First-principles data

RbNaBa5Sc4Sn4 (I4mm)
functional: r2SCAN+rVV10
V/N: 40.4 Å3/atom